Calculated properties

Calculations on the complex formed by a substitutional indium impurity at the hafnium site and a vacant oxygen site in monoclinic hafnium dioxide (P2<sub>1</sub>/c) (ground-state structure at each charge state q) with hybrid DFT (HSE06) (remark: the supercell may bias an open shell's anisotropy; not checked against measurements) yield a change in formation energy per unit tensile biaxial strain in the (001) plane for charge state +2 with the Fermi level at the valence band maximum of -17 meV/% and a formation energy change per unit tensile strain under [100] uniaxial stress, q = +2, E<sub>F</sub> at the valence band maximum of 3 meV/%.
With hybrid DFT (HSE06), we obtain for the complex formed by a substitutional hafnium impurity at the silicon site and a substitutional nitrogen impurity at the oxygen site in alpha-quartz silicon dioxide (P3<sub>2</sub>21) (ground-state structure at each charge state q) (remark: the supercell may bias an open shell's anisotropy; depends on the cell's size; not checked against measurements) a change in formation energy per unit tensile biaxial strain in the (001) plane for charge state +2 with the Fermi level at the valence band maximum of -34 meV/%, a minimum ∂E<sub>form</sub>/∂ε over orientations, uniaxial tension along [100] with lateral relaxation, charge state +2, Fermi level at E<sub>v</sub> of -95 meV/% and a maximum strain derivative of the defect formation energy over orientations, uniaxial tension along [100], charge state +2, Fermi level at the VBM of 82 meV/%.
With DD-r2SCAN, we obtain for the complex formed by a silicon antisite on the hafnium site and a silicon antisite on the hafnium site in zircon-type hafnium orthosilicate (ground-state structure at each charge state q) (remark: the supercell may bias an open shell's anisotropy; not checked against measurements) a change in formation energy per unit tensile biaxial strain in the (001) plane for charge state +1 with the Fermi level at the valence band maximum of -102 meV/%, a minimum ∂E<sub>form</sub>/∂ε over orientations, uniaxial tension along [100] with lateral relaxation, charge state +1, Fermi level at E<sub>v</sub> of -54 meV/% and a maximum strain derivative of the defect formation energy over orientations, uniaxial tension along [100], charge state +1, Fermi level at the VBM of -43 meV/%.
Calculations on the complex formed by a substitutional zinc impurity at the indium site and fluorine at an interstitial site in bixbyite indium sesquioxide (Ia-3) (ground-state structure at each charge state q) with hybrid DFT (HSE06) (remark: the supercell may bias an open shell's anisotropy; not checked against measurements) yield a biaxial strain coefficient of the defect formation energy ((001) plane, tensile positive), lowest value over all orientations, charge state -1, Fermi energy at the valence-band edge of -64 meV/%, a (dE_f/dε_∥)_max over orientations, (001) biaxial strain, tension positive, q = -1, E<sub>F</sub> = E<sub>VBM</sub> of -27 meV/%, a minimum ∂E<sub>form</sub>/∂ε over orientations, uniaxial tension along [110] with lateral relaxation, charge state -1, Fermi level at E<sub>v</sub> of -71 meV/% and a maximum strain derivative of the defect formation energy over orientations, uniaxial tension along [110], charge state -1, Fermi level at the VBM of 27 meV/%.
With DFT (r2SCAN), we obtain for the complex formed by a substitutional strontium impurity at the hafnium site and a substitutional titanium impurity at the hafnium site in hafnium zirconate (Pc) (chemically ordered alloy, most stable configuration at every charge state) (remark: the pair may not be bound; the supercell may bias an open shell's anisotropy; not checked against measurements) a change in formation energy per unit tensile biaxial strain in the (001) plane for charge state -4 with the Fermi level at the valence band maximum of -227 meV/% and a formation energy change per unit tensile strain under [100] uniaxial stress, q = -4, E<sub>F</sub> at the valence band maximum of 4 meV/%.
Calculations on Ca on Y's site next to N on O's site in cubic Y2O3 (Ia-3) (in its lowest form at each charge) with hybrid DFT (HSE06) (remark: the supercell may bias an open shell's anisotropy; not checked against measurements) yield a biaxial strain coefficient of the defect formation energy ((001) plane, tensile positive), lowest value over all orientations, charge state +1, Fermi energy at the valence-band edge of -103 meV/%, a (dE_f/dε_∥)_max over orientations, (001) biaxial strain, tension positive, q = +1, E<sub>F</sub> = E<sub>VBM</sub> of 68 meV/%, a minimum ∂E<sub>form</sub>/∂ε over orientations, uniaxial tension along [110] with lateral relaxation, charge state +1, Fermi level at E<sub>v</sub> of -50 meV/% and a maximum strain derivative of the defect formation energy over orientations, uniaxial tension along [110], charge state +1, Fermi level at the VBM of 69 meV/%.